First-principles data

When half-Heusler TiIrAs (at a pressure of 8 GPa) is calculated with PBEsol, the atomic volume is 16.2 A^3/atom.
We ran HSE06 on NaLuO2 [P6_3/mmc] and found that its calculated Eg is 5.17 eV.
We ran PET-OMat-S (machine-learned potential) on Ca3Al [Pm-3m] and found that its arithmetic mean of the Voigt and Reuss shear moduli is 10.49 GPa, its Hill-averaged Young's modulus is 27.52 GPa, its C11 is 28.47 GPa, its C12 is 22.48 GPa, its C13 is 22.36 GPa and its C33 is 28.63 GPa.
When HfMoSi4C6 [Pmm2] is calculated with MACE-MPA-0 (machine-learned potential), the atomic volume is 11.6 A^3/atom.
When A15 elemental iron (under biaxial strain of +2.4% in the (001) plane) is calculated with PBEsol+SOC (remark: doubtful: the result may owe much to the strain of another method's geometry), the magnetic moment is 2.45 μ_B/atom. In the lab, unstrained Fe (Im-3m) shows a saturation moment per atom of 2.221 μB (extrapolated to 0 K).
We ran r²SCAN on Mg3Hf2TiIr3Ga3 [Imm2] (under biaxial strain of +2.4% in the (001) plane) (remark: without LO-TO splitting) and found that its highest phonon wavenumber at q = 0 (without LO–TO splitting) is 354 cm-1.
We ran r²SCAN on Zr2TaRu6Sn3 [Cmmm] and found that its atomic volume is 16.6 A^3/atom.
When CdHgS2 [P3m1] is calculated with HSE12, the calculated lowest direct band-gap energy E_dir is 1.395 eV.